crystal, space group, case, theory, remark, "d(Pd–Pd) (most elongated Pd–Pd bond, tensile strain ε = 22.5%) [Å]", "d(Pd–Pd) (most elongated Pd–Pd bond, tensile strain ε = 25%) [Å]", "d(Pd–Pd) (most elongated Pd–Pd bond, tensile strain ε = 27.5%) [Å]", "d(Pd–Pd) (most elongated Pd–Pd bond, tensile strain ε = 30%) [Å]", "d(Pd–Pd) (most elongated Pd–Pd bond, tensile strain ε = 32.5%) [Å]", "d(Pd–Pd) (most elongated Pd–Pd bond, tensile strain ε = 35%) [Å]"
Pd, Fm-3m, under [111] uniaxial tensile stress, r²SCAN, "a lower, probably false magnetic state was set aside; past the first instability in r2SCAN", 3.163, 3.211, 3.260, 3.309, 3.359, 3.408